Calculated properties

gold niobium selenide (AuNbSe4) (No. 14) (non-spin-polarized) was studied in r2SCAN+rVV10, where its computed energy band gap equals 0.00 eV.
Ca2B6O11 (No. 100) was studied in DD-r2SCANH, where its computed energy band gap equals 10.42 eV.
Within r2SCAN+rVV10, CdSb4Se4 (No. 164) (remark: without spin-orbit coupling) is found to have a computed energy band gap of 0.00 eV.
titanium tungsten oxide (Ti2WO7) (No. 12) was studied in r2SCAN+rVV10, where its computed energy band gap equals 1.04 eV.
Within r²SCAN, tin silicide (SnSi6) (No. 12) is found to have a computed energy band gap of 0.00 eV.
Hf8C2N3 (C2/m) was studied in r²SCAN, where its computed energy band gap equals 0.00 eV.
Within G0W0 with spin-orbit coupling, mercury cadmium sulfide (HgCd3S4) (No. 215) is found to have a computed energy band gap of 1.77 eV.
GaTiAsO6 (No. 102) was studied in r2SCAN+rVV10, where its computed energy band gap equals 2.09 eV.
Mn2TiO6 (P42/mnm) was studied in HSE, where its computed energy band gap equals 1.95 eV.
Within r2SCAN+rVV10, tetragonal MnCuAs (P4/nmm) is found to have a computed energy band gap of 0.00 eV.
scandium germanide (Sc3Ge2) (No. 127) was studied in r²SCAN, where its computed energy band gap equals 0.00 eV.
Within r²SCAN, ScIn3O3 (P4/mmm) is found to have a computed energy band gap of 0.00 eV.
Within r2SCANh, tetragonal Na3SbS4 (P-421c) is found to have a computed energy band gap of 3.15 eV.
Within HSE, Cu2TcF6 (P-31m) is found to have a computed energy band gap of 1.90 eV.
Within r²SCAN, Mg2ZrO3 (P21/m) is found to have a computed energy band gap of 0.00 eV.
Within r²SCAN, La2MgPtSe5 (P21/c) is found to have a computed energy band gap of 1.36 eV.
Within r²SCAN, gallium niobium nitride (GaNb3N6) (No. 146) is found to have a computed energy band gap of 1.62 eV.
Within DD-r2SCANH with spin-orbit coupling, Ca2ScSbO6 (P21/c) is found to have a computed energy band gap of 7.07 eV.
MnGa(AsO4)2 (No. 15) was studied in HSE, where its computed energy band gap equals 4.50 eV.
Co3C2 (Pnma) was studied in r²SCAN, where its computed energy band gap equals 0.00 eV.
Within r²SCAN, platinum titanium telluride (PtTiTe4) (No. 164) is found to have a computed energy band gap of 0.00 eV.
palladium zinc phosphide (PdZnP2) (No. 29) was studied in HSE, where its computed energy band gap equals 0.00 eV.
strontium rhenium oxide (Sr2ReO4) (No. 139) was studied in HSE, where its computed energy band gap equals 2.18 eV.
Within GGA-PBEsol, niobium nickel carbide (NbNiC) (No. 129) is found to have a computed energy band gap of 0.00 eV.